DFT results

compound	system	functional	remark	result
4H-carborundum	Be_Si-Sc_Si complex, global-minimum configuration found for each charge state	HSE06	not checked against measurements	lowest eigenvalue of the elastic dipole tensor in charge state -2, with the Fermi level at the VBM (positive for lattice expansion) 8.0 eV; intermediate principal component of the defect elastic dipole in charge state -2, Fermi energy at the valence-band maximum, positive for a defect that expands the host 12.6 eV; elastic dipole tensor, max. principal value (q = -2, E_F at VBM, > 0 for expansion) 13.3 eV
baddeleyite-type hafnium(IV) oxide	Lu_Hf-Cu_i complex, global-minimum configuration found for each charge state	r2SCAN	the supercell may bias an open shell's anisotropy; not checked against measurements	lowest eigenvalue of the elastic dipole tensor in charge state +1, with the Fermi level at the VBM (positive for lattice expansion) 7.5 eV; intermediate principal component of the defect elastic dipole in charge state +1, Fermi energy at the valence-band maximum, positive for a defect that expands the host 13.5 eV; elastic dipole tensor, max. principal value (q = +1, E_F at VBM, > 0 for expansion) 20.2 eV
elemental silicon	Sn_Si-Zn_Si complex, global-minimum configuration found for each charge state	DD-r²SCAN	-	lowest eigenvalue of the elastic dipole tensor in charge state -1, with the Fermi level at the VBM (positive for lattice expansion) 1.9 eV; intermediate principal component of the defect elastic dipole in charge state -1, Fermi energy at the valence-band maximum, positive for a defect that expands the host 10.6 eV; elastic dipole tensor, max. principal value (q = -1, E_F at VBM, > 0 for expansion) 10.6 eV
gallium(III) antimonide	Si_Sb-v_Sb complex, global-minimum configuration found for each charge state	DD-r²SCAN	not checked against measurements	lowest eigenvalue of the elastic dipole tensor in charge state +2, with the Fermi level at the VBM (positive for lattice expansion) 4.3 eV; intermediate principal component of the defect elastic dipole in charge state +2, Fermi energy at the valence-band maximum, positive for a defect that expands the host 4.4 eV; elastic dipole tensor, max. principal value (q = +2, E_F at VBM, > 0 for expansion) 5.1 eV
alpha-calcium difluoride	La_Ca-v_F complex, global-minimum configuration found for each charge state	HSE06	the supercell may bias an open shell's anisotropy; not checked against measurements	lowest eigenvalue of the elastic dipole tensor in charge state +1, with the Fermi level at the VBM (positive for lattice expansion) 4.6 eV; intermediate principal component of the defect elastic dipole in charge state +1, Fermi energy at the valence-band maximum, positive for a defect that expands the host 5.5 eV; elastic dipole tensor, max. principal value (q = +1, E_F at VBM, > 0 for expansion) 5.5 eV
germanium	Al_Ge-Sb_Ge complex, global-minimum configuration found for each charge state	HSE06	-	P_min (q = 0), lowest principal value of the elastic dipole tensor P_ij (P > 0 for expansion) 5.6 eV; median of the three elastic dipole tensor eigenvalues for the defect with charge 0 (positive when the crystal tends to expand) 6.2 eV; P_1 in the 0 charge state (elastic dipole principal values ordered P_1 ≥ P_2 ≥ P_3, positive for dilatation of the crystal) 6.2 eV
aluminium nitride	Y_Al-N_i complex, global-minimum configuration found for each charge state	HSE06	not checked against measurements	lowest eigenvalue of the elastic dipole tensor in charge state -1, with the Fermi level at the VBM (positive for lattice expansion) 12.0 eV; intermediate principal component of the defect elastic dipole in charge state -1, Fermi energy at the valence-band maximum, positive for a defect that expands the host 39.4 eV; elastic dipole tensor, max. principal value (q = -1, E_F at VBM, > 0 for expansion) 40.0 eV
gallium monophosphide	Zr_Ga defect, global-minimum configuration found for each charge state	DD-r²SCAN	not checked against measurements	P_min (q = 0), lowest principal value of the elastic dipole tensor P_ij (P > 0 for expansion) 6.0 eV; median of the three elastic dipole tensor eigenvalues for the defect with charge 0 (positive when the crystal tends to expand) 7.2 eV; P_1 in the 0 charge state (elastic dipole principal values ordered P_1 ≥ P_2 ≥ P_3, positive for dilatation of the crystal) 9.2 eV
rhombohedral perovskite lanthanum aluminium oxide	Mg_Al-Sr_La complex, global-minimum configuration found for each charge state	DD-r²SCAN	rough, as the host's stress is far from linear; the pair may not be bound; not checked against measurements	lowest eigenvalue of the elastic dipole tensor in charge state -2, with the Fermi level at the VBM (positive for lattice expansion) 8.9 eV; intermediate principal component of the defect elastic dipole in charge state -2, Fermi energy at the valence-band maximum, positive for a defect that expands the host 10.7 eV; elastic dipole tensor, max. principal value (q = -2, E_F at VBM, > 0 for expansion) 11.4 eV
gallium monoarsenide	Mg_Ga-Se_As complex, global-minimum configuration found for each charge state	r2SCAN	-	P_min (q = 0), lowest principal value of the elastic dipole tensor P_ij (P > 0 for expansion) 3.4 eV; median of the three elastic dipole tensor eigenvalues for the defect with charge 0 (positive when the crystal tends to expand) 4.3 eV; P_1 in the 0 charge state (elastic dipole principal values ordered P_1 ≥ P_2 ≥ P_3, positive for dilatation of the crystal) 4.3 eV
alpha-quartz silicon(IV) oxide	v_Si-H_i complex, global-minimum configuration found for each charge state	HSE06	the supercell may bias an open shell's anisotropy; depends on the cell's size; not checked against measurements	lowest eigenvalue of the elastic dipole tensor in charge state +1, with the Fermi level at the VBM (positive for lattice expansion) -28.1 eV; intermediate principal component of the defect elastic dipole in charge state +1, Fermi energy at the valence-band maximum, positive for a defect that expands the host -0.2 eV; elastic dipole tensor, max. principal value (q = +1, E_F at VBM, > 0 for expansion) 9.3 eV
gallium mononitride	Li_Ga-Zn_Ga complex, global-minimum configuration found for each charge state	HSE06	the pair may not be bound; not checked against measurements	lowest eigenvalue of the elastic dipole tensor in charge state -2, with the Fermi level at the VBM (positive for lattice expansion) 3.1 eV; intermediate principal component of the defect elastic dipole in charge state -2, Fermi energy at the valence-band maximum, positive for a defect that expands the host 5.0 eV; elastic dipole tensor, max. principal value (q = -2, E_F at VBM, > 0 for expansion) 8.0 eV